{"formula": "C20H13BrO5", "sg": "P-1", "xc": "r2SCAN+rVV10", "field gradient Vzz (Br) [×10²¹ V/m²]": 76.2, "field gradient's asymmetry (Br)": 0.12, "quadrupole coupling size (Br) [MHz]": 569, "highest NQR line (Br) [MHz]": 285}
{"formula": "calcium-ferrite-type CaGa2O4", "xc": "r2SCAN", "mean Bader basin volume (Ca) [Å³]": 10.6, "mean Bader basin volume (Ga) [Å³]": 7.1, "mean Bader basin volume (O) [Å³]": 11.7}
{"formula": "SrCa3Ni8", "sg": "R3m", "xc": "r2SCAN", "resistivity times mean free path along worst axis [×10⁻¹⁶ Ω m²]": 16.4, "spin polarisation of current [%]": 1}
{"formula": "Cs3CeBi2Se6", "sg": "C2/m", "xc": "r2SCAN+rVV10", "net moment [μB per atom]": 0.08}
{"formula": "Ca4In2Al", "sg": "R-3m", "xc": "r2SCAN", "quadrupole coupling size (Al) [MHz]": 0.470, "highest NQR line (Al) [MHz]": 0.141}
{"formula": "YIn2PuSe4", "sg": "P2/m", "xc": "r2SCAN+rVV10", "distance to the next valence band of its spin [eV]": 0.17}
{"formula": "Ba2NiTaO6", "sg": "Fm-3m", "xc": "r2SCAN+U", "field gradient Vzz (Ba) [×10²¹ V/m²]": 0.00, "field gradient Vzz (Ni) [×10²¹ V/m²]": 0.00, "field gradient Vzz (Ta) [×10²¹ V/m²]": 0.00, "field gradient Vzz (O) [×10²¹ V/m²]": 7.63, "field gradient's asymmetry (O)": 0.00, "quadrupole coupling size (O) [MHz]": 4.72}
{"formula": "clinopyroxene NaFeGe2O6", "xc": "r2SCAN+U shifted to the HSE06 gap", "refractive index at 589 nm (nearly perpendicular to the ab plane)": 1.84, "refractive index at 589 nm (along b)": 1.87, "refractive index at 589 nm (at 6° from a)": 1.91}